formula; system; method; remark; result
InGaZnO4 with an amorphous structure; "O atom (bonded to 1 In, 1 Ga and 1 Zn; 3.24 Å from the defect) at an O vacancy holding one H (charge -1; as H on metal; the missing O was bonded to 2 Ga and 1 Zn; nearest metals Ga at 1.9 Å, Zn at 2.5 Å, Ga at 2.9 Å, Ga at 3.1 Å and In at 3.6 Å)"; LAK on r2SCAN geometries; "such values missed their lab check; a learned potential made the glass; metals trap two of the electrons, and in HSE06 such forms are almost never as stable as charge +1; includes a lasting rearrangement of the glass"; oxygen-17 quadrupolar coupling C_Q 5.77 MHz
(0001) face of ruthenium with 25% of its hcp hollows filled by oxygen in a 2×2 superstructure; "surface Ru atom (bonded to H, O and 9 Ru; 1.1 Å below the adsorbate-free surface's top heavy atom; one of 3 alike) beside reacted SiHMe3 (split into C3H9Si (on O) and H (on Ru)), adsorption density 0.99 nm⁻²"; PBEsol ΔSCF on r2SCAN+rVV10 geometries; "its lab check passed, but had no case like this; other products may be lower"; "Ru 3d5/2 binding energy (referenced to the Fermi level, calibrated to one measured line) 280.05 eV; Ru 3d5/2 CLS relative to the substrate component 0.06 eV"
α-cristobalite SiO2(101) with 4.9 single silanols per nm²; "Si atom (in C8H11O2Si; bonded to 2 O and C, and to O of the surface) of the adsorbed product of the step O-H* + SiPh(OMe)3 → O-SiPh(OMe)2* + MeOH, coverage 0.61 per nm²"; HSE06 ΔSCF on r2SCAN+rVV10 geometries; "its lab check passed, but had no case like this; the product may have lower forms"; "EB(Si 2p3/2) (adsorbate-free surface E_vac = 0, calibrated to one experimental line) 107.94 eV; Si 2p3/2 CLS relative to the substrate component -0.75 eV"
unsupported (111) nanosheet comprising 2 cationic layers of m-HfO2 (P21/c); bare slab, in-plane cell relaxed, areas from the unrelaxed cell; r2SCAN+rVV10; "not checked against measurements; the film left that phase as it relaxed, and what it became depends on the search"; avg. bond length (cation layer no. 1 from the surface, top/bottom avg.) 2.140 Å